atomic C adsorbed on Si-terminated C54-TiSi2(111) by r2SCAN+rVV10//rev-vdW-DF2 (remark: the same calculation in rev-vdW-DF2 missed its lab check; the surface itself rearranges) => formation energy (against CH4(g) and H2(g)) 1.76 eV
gaseous neopentasilane (Si5H12), Si atom (bonded to 3 H and Si; one of 4 alike), isolated gas-phase molecule by HSE06 ΔSCF on r2SCAN+rVV10 geometries => core-level Si 2p3/2 binding energy (from the vacuum level, calibrated to one measured line) 106.30 eV, core-level Si 2p3/2 binding-energy shift (relative to Si bonded to 4 H in gaseous SiH4) -0.80 eV
amorphous oxide with a metal composition of In:Ga:Zn = 1:2:1, O atom (neighbours Zn at 1.87 Å (which has 3 O), Ga at 1.88 Å (5 O), Zn at 2.09 Å (4 O), In at 2.36 Å (6 O); 2.41 Å from the defect) at an O vacancy (charge +2; the missing O was bonded to 1 Ga and 3 Zn; nearest metals Zn at 2.2 Å, Zn at 2.4 Å, Ga at 2.7 Å, Zn at 2.9 Å and In at 3.5 Å) by r2SCAN with a full core hole (remark: such values missed their lab check; a learned potential made the glass) => shift of the onset of the O K-edge absorption (relative to the same atom without the defect) 0.11 eV, shift of the centroid of the O K-edge absorption (relative to the same atom without the defect) -0.29 eV
α-quartz SiO2(0001) with 9.7 geminal silanols per nm², ordered monolayer of the silanetriol C6H7F9O3Si (O-H* + R-Si(OH)3 → O-Si(OH)2R* + H2O, R = 1H,1H,2H,2H-perfluorohexyl), 2.44 molecules per nm², 1 per cell by rev-vdW-DF2 (remark: this kind of calculation missed its lab check; such changes were mostly too negative; the silanes aren't cross-linked) => change in work function on coating (the step in the vacuum level, with no band bending) 1.00 eV
an isolated pair of neutral Mn and Os atoms, lowest electronic state found, relative to the separate atoms by scalar-relativistic LDA (remark: not checked against measurements; lacks spin-orbit coupling, which matters here) => interaction energy (1 Å apart) 126.8 eV, interaction energy (1.1 Å apart) 72.39 eV, interaction energy (1.2 Å apart) 39.70 eV, interaction energy (1.3 Å apart) 20.23 eV, interaction energy (1.4 Å apart) 8.841 eV, interaction energy (1.5 Å apart) 2.350 eV
sinoite (Si₂N₂O), point defect V_N, total magnetic moment 0 μB for q = +3 and 1 μB for q = +2 by HSE06 (remark: the same atoms are lower as another defect; one charge is never the lowest (negative U)) => mass-weighted displacement ΔQ between the charge states (+3/+2) 5.93 amu^½ Å, largest displacement of an atom between the charge states (+3/+2) 0.83 Å
amorphous oxide with a metal composition of In:Ga:Zn = 3:1:1, O atom (bonded to 2 In and 1 Ga; 3.51 Å from the defect) at an O vacancy holding one H (charge +1; as H on metal; the missing O was bonded to 3 In; nearest metals In at 2.1 Å, In at 2.1 Å, In at 2.1 Å, Ga at 3.5 Å and In at 3.8 Å) by r2SCAN (remark: not checked against measurements; a learned potential made the glass; without the cell's charged background, about 0.2 eV higher per unit of positive charge; with the core hole its sign may differ) => initial-state O 1s binding-energy shift (relative to its element's mean in the defect-free film) 0.07 eV, initial-state O 1s binding-energy shift (relative to the same atom without the defect) 0.01 eV
amorphous oxide with a metal composition of In:Ga:Zn = 2:1:2, O atom (neighbours Ga at 1.93 Å (which has 4 O), Zn at 1.98 Å (4 O), Zn at 1.99 Å (5 O), In at 2.17 Å (6 O); 2.52 Å from the defect) at an O vacancy (charge 0; the missing O was bonded to 1 In, 1 Ga and 2 Zn; nearest metals Zn at 1.5 Å, Ga at 1.7 Å, In at 1.9 Å, Zn at 2.6 Å and Zn at 3.6 Å) by HSE06 on r2SCAN geometries (remark: such values missed their lab check; a learned potential made the glass) => quadrupole coupling C_Q of ¹⁷O -0.68 MHz, field-gradient asymmetry η 0.49
wurtzite GaN [P63mc], Si on N's site, net spin 1 μB at charge +4 and 0 μB at charge +3, in a metastable form at charge +4 by HISS + one-dimensional multiphonon theory with HSE06 coupling (remark: it has rearranged away from the named sites; one charge is never the lowest (negative U); the same atoms are lower as another defect; an unsure charge correction; the repulsion is overstated; such values missed their lab check badly, and real capture can be far faster) => direct multiphonon capture cross-section at 300 K (hole capture at charge +3) 2.8e-21 cm²
the aqueous cleavage of the Ti-O bond of Ti(OH)2F-OTi(OH)3 (a cluster model of TiO2) by H2O2 (keeping its O-O bond), 3 further explicit waters, etchant at 1 mol/L, a path on which the metal first binds the new group by ωB97M-V/SMD//B3LYP-D4 (remark: this method missed its lab check; includes the metal's uptake of water; the metal may hold too few waters; forms with a further bridge, which can be much lower, were left out) => Gibbs energy of the fourth transition state relative to the separated reactants (H transfer, 25 °C) -5.2 kJ/mol, Gibbs energy of the fourth intermediate relative to the separated reactants (with the bond whole and a new group other than water on the metal, 25 °C) -38.2 kJ/mol, Gibbs energy of the fifth transition state relative to the separated reactants (Ti-O breaks, 25 °C) -10.3 kJ/mol, Gibbs energy of the product complex relative to the separated reactants (25 °C) -14.6 kJ/mol
hexagonal wurtzite GaN(0001) slab between the C-terminated (111) surfaces of two TiC electrodes shorted together, film with 8 cation planes, rocksalt TiC coherently strained to it, no domain walls by r2SCAN+rVV10 (remark: not checked against measurements; an interface reacted) => out-of-plane strain in the film's middle (relative to the bulk at the same in-plane lattice) 0.1 %
clean (110) surface of tungsten, tetrakis(dimethylamido)hafnium adsorbed on a full inhibitor layer of bis(dimethylamino)dimethylsilane (bound by SiMe2(NMe2)2 → SiC4H12N* + C2H6N*; 1.3 per nm²), less one molecule per cell,, lateral cell area 1.48 nm², under 10 Pa of gas by transition-state theory on optB88-vdW//r2SCAN+rVV10 (remark: not checked against measurements; with estimated vibrations) => log10 of the equilibrium fractional coverage by the intact molecule, ignoring reactions (250 °C) 0.0
the gas-phase dissociative ionization e⁻ + Ga(OH)2 → Ga(OH) + OH⁺ + 2 e⁻ by PBE0-D3(BJ)//ωB97X-D3(BJ) (remark: not checked against measurements) => thermochemical threshold energy at 0 K 15.09 eV
Br⁻ + Ir(CO)₂⁺ ion-pair channel of gas-phase IrBr(CO)₂ under electron impact by r2SCAN-D4//ωB97X-D3(BJ) (remark: not checked against measurements; a ground state's spin is unsure) => thermochemical threshold energy at 0 K 8.85 eV
InGaZnO₄ [P2/m], Zn_Ga-N_O, Ga and Zn ordered in rows, charge +1, spin 1/2, on the O site with 2 Ga and 2 Zn at a mean 1.99 Å, about Cs symmetry, nucleus: N with 1 O at 1.35 Å, 1 Ga at 1.88 Å and 2 Zn at 2.18 to 2.20 Å, part of the defect and with the most spin by HSE06 (remark: this charge is never the stable one) => isotropic ¹⁴N hyperfine coupling a 21.2 MHz, axial ¹⁴N hyperfine coupling b (A∥ = a + 2b) 28.8 MHz, quadrupole coupling eQVzz/h of ¹⁴N -5.03 MHz, field-gradient asymmetry η 0.78, net spin on the atom (in its Voronoi cell) 0.538 electrons, net s spin on the atom (in its PAW sphere) 0.014 electrons
amorphous In-Zn mixed oxide with a molar In-to-Zn ratio of 2:1, O atom (bonded to 2 In and 2 Zn; 2.77 Å from the defect) at interstitial H (charge -1; as H on metal; nearest metals Zn at 1.6 Å, In at 2.1 Å, In at 3.1 Å, In at 3.6 Å and Zn at 3.6 Å) by LAK on r2SCAN geometries (remark: such values missed their lab check; a learned potential made the glass; usually not the lowest form at this charge; the sign means little, as η is near 1) => quadrupole coupling C_Q of ¹⁷O 1.15 MHz
amorphous Ga-Zn mixed oxide with a molar Ga-to-Zn ratio of 1:2, metal with a share of the trapped electrons at an O vacancy (charge 0) by LAK ΔSCF on r2SCAN geometries (remark: not checked against measurements; a learned potential made the glass; some sites include a lasting rearrangement of the glass) => core-level Ga 2p binding-energy shift (relative to its element's mean in the defect-free film, mean over 9 sites where that is Ga) -0.21 eV, core-level Ga 2p binding-energy shift (relative to its element's mean in the defect-free film, lowest of 9 sites where that is Ga) -0.49 eV, core-level Ga 2p binding-energy shift (relative to its element's mean in the defect-free film, highest of 9 sites where that is Ga) 0.09 eV, scatter (1σ) of the core-level Ga 2p binding-energy shift (over 9 sites where that is Ga) 0.19 eV
gaseous CuHCl⁻, singlet, anion of: chlorohydridocopper by ωB97X-D3(BJ) => Hirshfeld charge on the Cu atom -0.09 e, Hirshfeld charge on the H atom -0.33 e, Hirshfeld charge on the Cl atom -0.59 e
one Sb atom on suspended single-layer 1H-WS₂ containing one W vacancy, at the energy maximum along the penetration reaction coordinate by r2SCAN+rVV10 => distance from the sheet's mid-plane 1.58 Å, Bader charge of Sb 1.03 e, Hirshfeld moment of Sb 0.54 μB, net spin moment 1 μB, shortest Sb-S distance 2.40 Å, deformation energy of the sheet 1.85 eV
the gas-phase dissociative electron attachment e⁻ + HfI(NMe2)3 → Hf(NMe2)3⁻ + I by PBE0-D3(BJ)//ωB97X-D3(BJ) (remark: not checked against measurements) => thermochemical threshold energy at 0 K 4.16 eV
OH- and H-passivated Si(100)-2×1 (one of each per dimer, OH lining one side of the row and H the other), C atom (in a molecule with no bond to the surface; bonded to 3 H and C) of intact adsorbed EtOH, adsorbed at a surface density of 0.85 × 10¹⁴ per cm² by r2SCAN ΔSCF on r2SCAN+rVV10 geometries => core-level C 1s binding energy (from the vacuum level of the adsorbate-free surface, calibrated to one measured line) 289.50 eV
surface reaction MoOF₂_ads → MoF₂_ads + O_ads on single-crystal Mo(110) by RPBE//rev-vdW-DF2 (remark: this method puts whole depositions too far uphill) => reaction energy (each species adsorbed separately) -0.63 eV
Sn at the Se site of monolayer SnSe in its puckered, phosphorene-type phase (free-standing) by HSE06 (remark: one charge is never the lowest in HSE06 (negative U); an unsure charge correction; such values missed their lab check) => transition level above valence band (+2/+1) 0.36 eV, transition level below conduction band (+2/+1) 1.24 eV, transition level relative to the vacuum level (+2/+1) -4.41 eV
an isolated pair of neutral C and Cd atoms, lowest electronic state found, relative to the separate atoms by scalar-relativistic PBE0 (remark: not checked against measurements) => interaction energy (1.6 Å apart) 1.982 eV, interaction energy (1.8 Å apart) -0.158 eV, interaction energy (2 Å apart) -0.915 eV